Simulation summary

[PBEsol] FePt8, (100) film, ~8 Å thick ({110} of the parent cubic lattice), outermost Pt replaced by Pd: average nearest-neighbour interatomic distance = 2.665 Å, thickness d from the bottommost to the topmost atom = 6.759 Å, separation between a replacement atom and the closest atom in the rest of the thin film = 2.620 Å
[HSE06] TiSiNbGe3 (100) (space group C2), 4.3 Å thick: calculated band gap = 0.00 eV
[PBEsol] tetragonal Mo5Si3 (space group I4/mcm), Sb substituting for Si (next to 8 Mo and 2 Si), 1 in 18: density of states within about 0.4 eV of the Fermi energy = 0.664 states/eV per atom
[PBEsol] La4PSbAs2 (space group Cmmm): cell volume per atom = 29.2 A^3/atom
[PBEsol] NaAgO (space group Cmme), neutral Ag self-interstitial (Ag(i)), 24-atom host supercell, chemical potentials taken from the elemental phases: energy of formation = 2.82 eV
[TPSSh] AgMnBr3 (space group C2/m), Hg substituting for Ag, 16.7% Hg: calculated max. energy gap near EF = 1.044 eV, calculated energy separation between the highest filled and lowest empty states = 0.749 eV, M_tot per cell = 29 μB, largest on-site spin moment = 4.506 μB
[MS-B86bl] Mg3Nb6O11 (space group P-3m1), Sr-on-Mg substitution (SrMg) (4-fold site), substitution level 1/6 (remark: doubtful: it includes the strain energy of another functional's geometry): substitution energy = 0.58 eV
[PBEsol] Y3Sc3IrTe2 (space group P31m), neutral Ir self-interstitial (Ir(i)), 27-atom supercell: density of states within about 0.4 eV of the Fermi energy = 0.839 states/eV per atom
[PBEsol] Rb2Au6SnSi (space group R3m) (remark: doubtful: the cell and its end members may not have kept one structure): mixing energy relative to RbAu3Si and RbAu3Sn in the R3m structure = -6.488 meV per atom
[HISS] In4GaP4As (010) (space group Imm2), 8.2 Å thick (remark: doubtful: it includes the strain energy of another functional's geometry): surface formation energy = 0.74 J/m²
[HSE06] Nb2MoSi2 (space group P4/mbm), neutral Nb on the Mo site (NbMo), 30-atom supercell: density of states within about 0.4 eV of the Fermi energy = 0.460 states/eV per atom
[r2SCAN] SrSn2Te3 (110) (space group Pmc21), 8.0 Å thick: surface formation energy = 0.30 J/m²
[r2SCAN] chalcopyrite ZnSiP2 (space group I-42d), Pb-on-Si substitution (PbSi), 10% Pb substitution: calculated max. energy gap near EF = 1.528 eV, calculated energy separation between the highest filled and lowest empty states = 1.528 eV; vs lab value: undoped ZnSiP2 (chalcopyrite, I-42d): band gap = 2.15 eV (single crystal, 77 K, pseudodirect, lowest of three valence bands, polarized optical absorption)
[r²SCAN+D3(BJ)-ATM] D022 VPd3 (space group I4/mmm), Mo-on-vanadium substitution (Mo(V)), substitution level 1/8 (remark: doubtful): M_tot per cell = 9.367 μB
[PBEsol] MgZn3Ga2P2N8 (space group P1): longitudinal sound speed in the polycrystalline material = 7.801 km s⁻¹, polycrystalline shear wave velocity = 4.339 km s⁻¹, ΘD (elastic) = 653.4 K
[r2SCAN] Co6PtNi2Al3 (space group C2/m), neutral Co vacancy defect (VCo) (next to 4 Al, 4 Co, 3 Ni and 1 Pt), 24-atom host supercell, chemical potentials taken from the elemental phases (remark: doubtful): energy of formation = 1.23 eV
[mBEEF] YMnGeO5 (space group P-1): largest on-site spin moment = 3.676 μB
[HSE06] LiNi2Si, (110) film, about 10 Å thick: calculated band gap = 0.00 eV
[r²SCAN+D3(BJ)] HfTaS2Se2 (space group P3m1): density of states within about 0.4 eV of the Fermi energy = 0.337 states/eV per atom
[PBEsol] Hf2PdH2 (space group I4/mmm), (101) surface, 6.1 Å film: vacuum work function = 3.58 eV
[PBEsol] FeMn2S4 (space group Cm), neutral Mn vacancy defect (VMn) (4-fold site), 28-atom host supercell, chemical potentials taken from the elemental phases: energy of formation = 0.84 eV
[PET-MAD-S 1.6 (machine-learned potential)] Cu2In3 (space group P-3m1), neutral In vacancy defect (VIn) (6-fold site), 30-atom cell, In-rich growth conditions: energy of formation = 0.52 eV
[r2SCAN] HfZr15S8 (space group P3m1): cell parameter a = 6.885 Å, lattice constant c = 11.91 Å
[LDA] In3GaSeS3 (space group Pm), neutral In vacancy defect (VIn) (next to 1 In, 2 S and 1 Se), 32-atom supercell: M_tot per cell = 0.994 μB, largest on-site spin moment = 0.325 μB